Calculated properties

Compound; Space group; System; Theory; Remark; Result
dissociation of adsorbed SiCl₃I into adsorbed SiCl₂I and Cl on Mo/Si-terminated tetragonal MoSi₂(110); -; -; rev-vdW-DF2; the barrier may be too low, as DFT didn't follow the whole path; "Si-Cl distance in the transition state (breaking bond) 3.90 Å; magnitude of the transition state's imaginary frequency (rigid slab) 32 cm-1; net Bader charge on the adsorbate in the transition state -1.01 e; zero-point correction to the forward barrier 0.00 eV"
non-crystalline Ga-Zn oxide of metal composition Ga:Zn = 5:1; -; O atom (bonded to 2 Ga and 1 Zn at 1.83 to 1.88 Å), no defects, quench #8; HSE06 on r2SCAN geometries; "such values missed their lab check; a learned potential made the glass"; quadrupole coupling C_Q of ¹⁷O 4.94 MHz
non-crystalline In-Zn oxide of metal composition In:Zn = 1:2; -; "In atom (bonded to 4 O and 1 H; to 5 O without the defect; 1.83 Å from the defect) at interstitial H (charge -1; as H on metal; nearest metals Zn at 1.6 Å, In at 1.8 Å, Zn at 2.3 Å, Zn at 3.3 Å and In at 3.4 Å)"; r2SCAN meta-GGA; "not checked against measurements; a learned potential made the glass; usually not the lowest form at this charge; without the cell's charged background, about 0.2 eV higher per unit of positive charge; with the core hole its sign may differ"; "initial-state In 1s binding-energy shift (relative to its element's mean in the defect-free film) 0.03 eV; initial-state In 1s binding-energy shift (relative to the same atom without the defect) 0.01 eV"
dissociation of adsorbed Co(CH₂CHCH₂)(CO)₃ into adsorbed Co(CH₂CHCH)(CO)₃ and H on Co/Si-terminated CoSi(100) at a preadsorbed Si coverage of 14.1 nm⁻²; -; 1.56 nm² surface supercell; rev-vdW-DF2; "this method puts whole depositions too far uphill; the surface itself rearranges; an adsorbed state may be short-lived"; reaction energy (each species adsorbed separately) -0.68 eV
nitrogen-vacancy–hydrogen complex near the interface of Al₂O₃-capped GaN(0001); -; 4.1 Å deep in GaN, interface 1, Ga-face (0001) GaN/Al₂O₃; r2SCAN meta-GGA; "one site in one model; a metastable level in HSE06; the passivant doesn't stay bonded at the defect; the same calculation in HSE06 missed its lab check"; transition level above valence band of GaN (+2/+1) 1.75 eV
uncovered (111) face of rhodium; -; "Si atom (in Cl3Si; bonded to 3 Cl, and to 2 Rh of the surface) of the adsorbed product of the step SiCl4 → SiCl3* + Cl*, areal coverage of 1.01 per square nanometer"; RPBE ΔSCF on r2SCAN+rVV10 geometries; "its lab check passed, but had no case like this; the product may have lower forms"; core-level Si 2p3/2 binding energy (from the Fermi level, calibrated to one measured line) 101.38 eV
O_i near the a-Al₂O₃/bixbyite In₂O₃(001) interface; -; 2.7 Å into the amorphous Al2O3 from interface 2, bonded to 1 Al + 1 In + 1 O at charge +2, bonded to 2 Al + 2 In at charge -2, Fermi level at the VBM of bixbyite In2O3, against O2 molecules; HSE06 hybrid DFT; "one site in one model; not converged with the cell's size; its depth differs with its charge; not checked against measurements"; formation energy (charge +2) -1.75 eV
zinc-blende InP; -; hydrogen–phosphorus complex (Hᵢ–P_In), charge state +1; r2SCAN meta-GGA; -; Bader charge of In (mean over 3 atoms 5.2 Å from the defect's centre) 0.83 e
non-crystalline In-Ga oxide of metal composition In:Ga = 3:1; -; O atom (neighbours In at 2.06 Å (which has 5 O), In at 2.09 Å (6 O), In at 2.11 Å (5 O)), quenched structure 6, no defects, broadening of 1 eV, energy axis shifted so the ZnO peak matches experiment; r2SCAN with a full core hole; "such values missed their lab check; a learned potential made the glass"; "onset of the O K-edge absorption (where the cross-section reaches 0.25 Mb) 531.52 eV; centroid of the O K-edge absorption (over 528 to 548 eV) 538.19 eV; peak energy of the O K-edge absorption (1st of 2 peaks) 533.4 eV; peak energy of the O K-edge absorption (2nd of 2 peaks) 536.9 eV"
interstitial H near the interface of amorphous SiO2 on monolayer MoS2; -; 0.4 Å into the monolayer MoS2 from interface 1, bonded to 1 O at charge +1, bonded to 1 H at charge -1, Fermi level at the VBM of monolayer MoS2, against H2 molecules; HISS; "one site in one model; includes a wider rearrangement of the stack; its depth differs with its charge; not checked against measurements"; formation energy (charge +1) -0.26 eV
fluorinated wurtzite ZnO(101̄0) slab, 11.9 F per nm²; -; "Cl atom (in Cl4Ta; bonded to Ta, and to Zn of the surface; one of 2 alike) of reacted TaCl5 (split into Cl4Ta (on F, O and Zn) and Cl (on Zn)), areal coverage of 0.75 per square nanometer"; HSE06 ΔSCF on r2SCAN+rVV10 geometries; "its lab check passed, but had no case like this; the surface is metastable, as it has a lower form; other products may be lower"; core-level Cl 2p3/2 binding energy (from the vacuum level of the adsorbate-free surface, calibrated to one measured line) 206.24 eV
α-Al2O3; R-3c; interstitial Mo, net spin 2 μB at charge +2 and 1 μB at charge +1; r2SCAN meta-GGA; such values missed their lab check; "relaxation energy (charge +2, from the geometry of charge +1) 1.10 eV; Huang Rhys factor (charge +2, from the geometry of charge +1) 13; effective phonon energy (charge +2, along the +2/+1 configuration coordinate) 79 meV; relaxation energy (charge +1, from the geometry of charge +2) 1.09 eV; Huang Rhys factor (charge +1, from the geometry of charge +2) 13; effective phonon energy (charge +1, along the +2/+1 configuration coordinate) 78 meV"
the reaction N2H4* → NH2NH* + H* on Ir(111) precovered with 1.2 (EtCp) per nm²; -; 1.61 nm² cell; RPBE//rev-vdW-DF2; any barrier to entering the layer is left out; energy of the transition state relative to the gas-phase reactant 0.31 eV
wurtzite AlN; #186; zirconium–beryllium complex (Zr_Al–Be_Al), charge +1, spin 1/2, about C1 symmetry, nucleus: N with 4 Al at 1.89 to 1.90 Å, 2.87 Å from the atom with the most spin; HSE06 hybrid DFT; -; "isotropic ¹⁴N hyperfine coupling a 3.82 MHz; axial ¹⁴N hyperfine coupling b (A∥ = a + 2b) 2.62 MHz; quadrupole coupling eQVzz/h of ¹⁴N 0.18 MHz; field-gradient asymmetry η 0.57; net spin on the atom (in its Voronoi cell) 0.045 electrons; net s spin on the atom (in its PAW sphere) 0.002 electrons"
Ru(0001), with a quarter layer of O in hcp hollows (2×2); -; "C atom (bonded to 3 H and C; one of 8 alike) of intact adsorbed Hf(NEt2)4, coverage 0.57 per nm²"; r2SCAN+rVV10; -; "bond length C-H 1.09 Å; bond length C-C 1.53 Å; height above the adsorbate-free surface's top heavy atom 6.0 Å"
amorphous In-Ga oxide (In:Ga = 1:5); -; O atom (bonded to 4 Ga at 1.89 to 2.27 Å), defect-free, quenched sample 5; HSE06 on r2SCAN geometries; "such values missed their lab check; a learned potential made the glass; the sign means little, as η is near 1"; quadrupole coupling C_Q of ¹⁷O 3.58 MHz
reaction CH₃CH* → CH₃* + CH* on Al-terminated D0₂₃-ZrAl₃(110); -; -; r2SCAN+rVV10//rev-vdW-DF2; the same calculation in rev-vdW-DF2 missed its lab check; activation barrier from the adsorbed reactant 1.85 eV
Hf(NMe2)4 adsorbed on β-Si3N4(10-10) with 4.5 NH2 and 4.5 NH per nm²; -; coverage 0.76 per nm², intact; RPBE-D3//r2SCAN+rVV10; not checked against measurements; adsorption energy (negative if bound) -1.03 eV
As₂Se₃ glass; -; reaction Se-Se + H2 → Se-H + H-Se of one molecule with one Se-Se bond, typical single bond, r = 2.37 Å, attacked Se (1 Se, 1 As), leaving Se (1 Se, 1 As, 101° to the bond); r2SCAN+rVV10; "a learned potential made the glass; other bonds change too"; zero-point correction to the transition-state energy (relative to the free gas and the empty glass) 0.08 eV
cubic gallium arsenide (GaAs); #216; O_i at the Ga-terminated core of the 90° Shockley partial, Burgers vector 1/6⟨112⟩, line along ⟨110⟩, glide plane (111), core structure: glide set, with the double-period reconstruction, one defect per 16.0 Å of line; r2SCAN meta-GGA; "this method missed its lab check in Si; includes the potential of a charged line, which depends on the cell"; binding energy to the dislocation (positive if they attract, Fermi level at mid-gap, charge +2 at the core and 0 in the bulk) 1.50 eV
bare θ-TaN(0001), ending in Ta; -; ordered monolayer of the carboxylic acid C13H26O2 (R-COOH → RCOO* + ½ H2, R = dodecyl); optB88-vdW on rev-vdW-DF2 geometries; "this kind of calculation missed its lab check; at one density or more, a carboxylate has bent over, and binds through its carbon too"; packing density with the lowest energy per molecule (out of 3.84, 4.48 and 5.38) 3.84 molecules/nm²
gaseous In(NH2)(NHtBu)2; -; name: amidobis(tert-butylamido)indium; B2GP-PLYP-D3(BJ)//ωB97X-D3(BJ); not checked against measurements; "vertical ionization energy 7.85 eV; adiabatic ionization energy 7.29 eV; adiabatic electron affinity 0.57 eV; anion vertical detachment energy 1.42 eV"
amorphous 2:3:1 indium-gallium-zinc oxide; -; "O atom (bonded to 1 In and 2 Ga; 2.71 Å from the defect) at an O vacancy holding one H (charge -1; as H on metal; the missing O was bonded to 1 In, 2 Ga and 1 Zn; nearest metals In at 1.6 Å, Ga at 2.0 Å, Ga at 2.1 Å, Zn at 2.7 Å and Ga at 3.5 Å)"; r2SCAN meta-GGA; "such values missed their lab check; a learned potential made the glass; it may ionize in a larger cell; metals trap two of the electrons, and in HSE06 such forms are almost never as stable as charge +1"; "quadrupole coupling C_Q of ¹⁷O 6.06 MHz; field-gradient asymmetry η 0.32"
hydrogen interstitial defect in a-In-W-O, In/W = 5/1; -; 165-atom cell, configuration 3; r2SCAN + transition-state theory; "a learned potential made the glass; the activation energy is too high, to judge by measurements on In-Ga-Zn oxides"; "activation energy of the defect's diffusivity (charge +1, 100 to 400 °C) 1.13 eV; log10 of the diffusivity's Arrhenius prefactor in cm²/s (charge +1, 100 to 400 °C) -1.8"
Si-centred dangling bond with O₂Si back-bonds near the interface of SiO₂ grown on Si(111); -; 1.4 Å into the amorphous SiO2 from interface 1, total charge -1, reaction: Si-H + H in a bond of the channel → bare Si + H2; r2SCAN meta-GGA; "one path at one site in one model; the bonds that change differ from those named; a lower spin state wasn't relaxed; the same calculation in HSE06 missed its lab check"; energy of the transition state relative to the neutral dangling bond alone, H2 in the gas and an electron at the conduction edge of Si 0.91 eV
InGaZnO₄ (amorphous, surface OH: 6.9 nm⁻²); -; "band of the Si-O stretch of OH bonded to Si (mixed with the Si-O stretch of O bonded to Ga and Si; one mode per cell) at the reacting site after the step O-Si(SiCl3)Cl2* + H2O → O-Si(SiCl3)Cl(OH)* + HCl (earlier: Si2Cl6 binds at O-H and loses Cl as HCl; SiCl3 = trichlorosilyl), 1.2 nm² supercell"; rev-vdW-DF2; "one small patch, and a learned potential made the glass; the product may have lower forms"; mean length of the stretching bonds 1.619 Å
Ga₂O₃ in the amorphous phase; -; "H atom (neighbours Ga at 1.64 Å (which has 4 O), Ga at 1.81 Å (4 O); nearest O at 2.35 and 2.36 Å) at an O vacancy with one H 2.6 Å away (charge -1; as H on metal; the missing O was bonded to 4 Ga; the metals nearest to the vacant site are Ga at 1.5 Å, Ga at 1.8 Å, Ga at 2.3 Å, Ga at 2.3 Å and Ga at 3.3 Å)"; HSE06 on r2SCAN geometries; "such values missed their lab check, which had only other elements; a learned potential made the glass; metals trap two of the electrons"; "quadrupole coupling C_Q of ²H 0.056 MHz; field-gradient asymmetry η 0.80"
inverse spinel Zn₂SnO₄; #91; fluorine at an interstitial site (Fᵢ); r2SCAN meta-GGA; "the spin is unsure; a lower state may be missing; the guest may have taken a host atom's site"; "unpaired electrons (charge +2) 1; unpaired electrons (charge +1) 0.0; local moment on the F atom (charge +2, in its PAW sphere) 0.00 μB"
Ru(Me-amd)2(CO)2 adsorbed on Al-terminated RuAl(100) precovered with 1.9 CH3CH(CH2)CH3 per nm²; -; 1.61 nm² cell, Me-amd: N,N'-dimethylacetamidinate; rev-vdW-DF2; -; "net Bader charge on the adsorbate -2.12 e; work function change on adsorption -0.58 eV; highest harmonic wavenumber of the adsorbate 3056 cm-1"
a single Ta adatom on bare CoSi2(111), ending in a Si-Co-Si trilayer; -; unreacted with the surface; r2SCAN+rVV10; this method missed its lab check; binding energy against the free atom (positive if bound) 8.66 eV
clean rutile SnO₂(110); -; "C atom (in C5HF6O2; bonded to O and 2 C; one of 2 alike) of reacted hexafluoroacetylacetone (enol) (split into C5HF6O2 (on Sn) and H (on O)), areal coverage of 0.78 per square nanometer"; r2SCAN ΔSCF on r2SCAN+rVV10 geometries; "its lab check passed, but had no case like this; other products may be lower; less sure, as electrons probably drifted into a level that the hole pulls down"; core-level C 1s binding energy (from the vacuum level of the adsorbate-free surface, calibrated to one measured line) 293.38 eV
bare, unpassivated (001) surface of the C54 polymorph of TiSi₂; -; "C atom (bonded to 3 H and N; one of 8 alike) of intact adsorbed Ta(NMe2)5, areal coverage of 0.64 per square nanometer"; r2SCAN on r2SCAN+rVV10 geometries; "the thin slab distorts; the surface is metastable, as it has a lower form; at best metastable, as a reacted form is lower"; "Bader charge of C (ground state) 0.38 e; range of the initial-state C 1s shifts over the like atoms (highest less lowest) 0.41 eV"